First-principles data

The (001) surface of Zr6Si2O15 [Cm] was studied in r2SCAN meta-GGA, where its surface energy γ equals 1.20 J/m2.